We ran DFT-HSE06 on SnSr2Ba3S6 [#5] and found that its theoretical band gap is 2.64 eV. When WN [#109] is calculated with HISS, the theoretical band gap is 0.00 eV. We ran GW (G0W0 from r2SCAN) on Sr2CsSbO5 [#71] and found that its theoretical band gap is 4.62 eV. We ran vdW-DF-cx on Zn3Mg3Hg2Cd2Se10 [#6] and found that its theoretical band gap is 0.59 eV. We ran sX-LDA on the (001) face of NiK2F4 [#139] (d_slab = 6.5 Å) (remark: not the ground state) and found that its theoretical band gap is 7.04 eV. When ZnHg4Se4Te [#44] is calculated with PBEsol+D3(BJ), the theoretical band gap is 0.00 eV. We ran DFT-PBEsol on the (11-20) surface of InBi [P-6m2] (12.0 Å film) and found that its theoretical band gap is 0.00 eV. We ran DFT-PBEsol on CdAt2 [#166] and found that its theoretical band gap is 1.27 eV. When CdMgS2 [#8] is calculated with DFT-PBEsol, the theoretical band gap is 2.01 eV. When Rh2HfLa [#123] is calculated with HSEsol, the theoretical band gap is 0.00 eV. We ran HISS on the (010) face of InCsBr3 [#2] (d_slab = 7.5 Å) and found that its theoretical band gap is 4.19 eV. When the (100) face of VAg2KO4 [#121] (d_slab = 8.7 Å) is calculated with r2SCAN+D3(BJ)-ATM, the theoretical band gap is 1.37 eV. When the (110) face of Cu4Au [#87] (d_slab = 8.3 Å) is calculated with DFT-HSE06, the theoretical band gap is 0.00 eV. We ran HSE06+D3(BJ) on V2MnS6 [#12] (remark: doubtful) and found that its theoretical band gap is 0.00 eV. When the (111) face of Ru6Nb2B [#225] (d_slab = 4.5 Å) is calculated with BEEF-vdW, the theoretical band gap is 0.00 eV. We ran DFT-r2SCAN on Pt8Sb [#12] and found that its theoretical band gap is 0.00 eV. When Pd2TmSi2 [#139] is calculated with DFT-HSE06, the theoretical band gap is 0.00 eV. When Cr3TiC2N2 [#12] is calculated with HSEsol, the theoretical band gap is 0.00 eV. We ran DFT-HSE06 on the (100) face of Cu2Ag7 [#2] (d_slab = 19.2 Å) and found that its theoretical band gap is 0.00 eV. We ran DFT-HSE06 on SnHgSr [#186] and found that its theoretical band gap is 0.00 eV. When the (001) face of In4IrCa [#51] (d_slab = 22.3 Å) is calculated with DFT (LDA), the theoretical band gap is 0.00 eV. When PtCaP [#194] is calculated with rev-vdW-DF2, the theoretical band gap is 0.00 eV. We ran N12 on the (0001) surface of PtAg [P-3m1] (9.5 Å film) and found that its theoretical band gap is 0.00 eV. When the (11-20) face of Ni3Ba [#166] (d_slab = 8.1 Å) is calculated with HISS, the theoretical band gap is 0.00 eV. We ran HSE12s on a 2D sheet of PVS4 [#12] (2-layer slab) (remark: doubtful) and found that its theoretical band gap is 1.22 eV. We ran r2SCAN+SOC on the (110) face of Y8Ca [#139] (d_slab = 7.5 Å) and found that its theoretical band gap is 0.00 eV. When Al5AgNi4 [#123] is calculated with DFT-HSE06, the theoretical band gap is 0.00 eV. We ran HSE12s on the (010) surface of orthorhombic BeSiN2 [Pna21] (11.5 Å film) and found that its theoretical band gap is 4.90 eV. We ran DFT-HSE06 on NiCo3Pt4Mn [#44] and found that its theoretical band gap is 0.00 eV. We ran PBEsol+DMFT on the (111) face of NbRb2Cl6 [#225] (d_slab = 5.7 Å) and found that its theoretical band gap is 0.00 eV. We ran HISS on the (110) face of ZnNiRuSc [#216] (d_slab = 6.4 Å) and found that its theoretical band gap is 0.00 eV. We ran PBEsol+SOC on the (100) face of Ni2Fe3 [#53] (d_slab = 4.0 Å) and found that its theoretical band gap is 0.00 eV.